Calculations on WS3 (tungsten trisulphide) [Pm-3m] (+1% uniaxial strain along [111]) with LDA (remark: doubtful: the k-mesh, or the interpolation on it, may be too coarse) yield a volume per atom of 24.5 Å3/atom.
With PET-OMat-S (machine-learned potential), we obtain for CsNa2AsSe4 [I-42m] a volume per atom of 33.5 Å3/atom.